Computed values

Ba2La2O5 (P21/c), +1.5% biaxial strain in the (001) plane, other dimensions held by DFT-r2SCAN (remark: doubtful) → harmonic average of the effective mass of holes over crystal directions 3.699 mₑ
trigonal Na2CaMnP2O8 (P-3m1) by HLE16 (remark: doubtful) → harmonic average of the effective mass of holes over crystal directions 2.385 mₑ